At the r2SCAN on HSE06 geometries level, a V_C center in 4H-SiC [P6_3mc] (4H, C(k) site, q = +1, S = 1/2, approx. Cs symmetry) shows a net spin on all the C atoms of 0.27 electrons and a net spin on all the Si atoms of 0.73 electrons.